When Os at an interstitial site (Os_i) in Si (charge 0, spin 1, about Td symmetry, nucleus: Si with 4 Si at 2.35 to 2.39 Å and 1 Os at 2.71 Å, 2.71 Å from the atom with the most spin, mean of 6 alike) is calculated with hybrid DFT (HSE06) (remark: rough, as it's sensitive to the k-mesh; the isotropic part lacks core polarization), the weakest principal silicon-29 hyperfine coupling is 6.03 MHz, the ²⁹Si hyperfine parameter A_2 (principal values ordered by magnitude) is 6.05 MHz and the ²⁹Si HF tensor principal value A_ii (largest in magnitude) is 7.48 MHz.